Simulation summary

| Compound | Space group | Theory | Remark | Formation energy [eV/atom] |
|---|---|---|---|---|
| W3MoTe7Se | No. 6 | r2SCAN | doubtful: it includes the strain energy of another functional's geometry | -0.2 |